Calculated properties

Within harmonic transition-state theory on optB88-vdW//rev-vdW-DF2, Zn(C$_{2}$H$_{5}$)(acac)* → Zn(C$_{2}$H$_{5}$)* + acac* on Co(0001) (acac: acetylacetonate) (remark: the same calculation in rev-vdW-DF2 missed its lab check on barriers; a bond is so stretched that an adsorbate may be little more than its pieces; the path may not begin at the reactant's pose; no saddle, as the path falls straight to the products) is found to have a lg(k$_{fwd}$/s⁻¹) at 200 °C of 12.8, a lg(k$_{fwd}$/s⁻¹) at 300 °C of 12.7 and a lg(k$_{fwd}$/s⁻¹) at 400 °C of 12.6.

Within harmonic transition-state theory on r²SCAN+rVV10//rev-vdW-DF2, the elementary step SiHI$_{2}$* → SiI$_{2}$* + H* on the Si-terminated (210) surface of HfSi (cell with b < c < a) (remark: the same calculation in rev-vdW-DF2 missed its lab check on barriers) is found to have a log10(k$_{rev}$/s⁻¹) at 300 °C, per site at unit coverages of 9.6.

Within DD-r²SCAN, a defect pair of a substitutional carbon dopant and a substitutional carbon dopant in diamond-cubic Ge (net spin 1 μB at charge -1 and 0 μB at charge -2) (remark: the spin is unsure; the pair isn't bound at some charges; such values missed their lab check) is found to have an E$_{abs}$ for electron photoemission to the conduction band from q = -2 (vertical) of 0.19 eV and a vertical photoluminescence energy for hole capture at charge -2 of 0.51 eV.

Within a mean-field microkinetic model on optB88-vdW//rev-vdW-DF2 (worse than guessing on published processes), thermal ALD of Ru on Ru(10-11) from Ru(dmpd)2, then H2 (doses: 10 Pa for 2 s then 100 Pa for 10 s, with 5 s purges, dmpd: 2,4-dimethylpentadienyl) (remark: this model missed its lab check; the model has no sink for the precursor's carbon, so any that stays limits growth; no growth of Ru, with solid C favoured; that may be false, as this functional puts deposition too far uphill) is found to have a net per-cycle Ru growth at 100 °C of 0.00 atoms/nm², a net per-cycle Ru growth at 200 °C of 0.017 atoms/nm² and a net per-cycle Ru growth at 300 °C of 0.12 atoms/nm².

Cr on Ti's site in rutile TiO2 in P42/mnm (net spin 0 μB at charge +2 and 1 μB at charge +1) was studied in DFT-HSE06 (remark: a lower electronic state was found; depends on the cell's size; such barriers missed their lab check, and real ones can be far lower), where its Marcus barrier for electron capture in charge state +2 equals 0.67 eV.

Silicon-site palladium in CoSi$_{2}$ (cobalt silicide) in Fm$\bar{3}$m was studied in DFT-r2SCAN (remark: not checked against measurements), where its Pd impurity formation energy, referenced to bulk Pd and bulk Si equals 1.35 eV.

Within DFT-r2SCAN, La/V co-substituted Pca2₁ ZrO$_{2}$ (La on 9.38% of cation sites, V on 9.38% of cation sites) (stress-free, one quasi-random Zr26La3V3O64 cell) (remark: not checked against measurements; the polar phase is strongly distorted; uncertain, as one strain is very soft) is found to have a Hill bulk modulus, B$_{H}$ of 134 GPa and a Hill average of the shear modulus, μ$_{H}$ of 52 GPa.

Within HSE06 ΔSCF on r²SCAN+rVV10 geometries, an N atom (in C8H20N2OTa; bonded to 2 C and Ta) of the adsorbed product of the step O-Ta(NtBu)(NEt2)2* + H2O → O-Ta(NtBu)(NEt2)(OH)* + HNEt2 (earlier: Ta(NtBu)(NEt2)3 binds at O-H and loses NEt2 as HNEt2) on hydroxylated monoclinic HfO2(-111), with 2.3 terminal OH and 2.3 bridging OH per nm² (coverage 0.76 per nm²) (remark: not checked against measurements; the product may have lower forms) is found to have a ΔBE(N 1s) relative to N coordinated to 2 C and one Ta in gaseous Ta(NtBu)(NEt2)3 of 0.40 eV.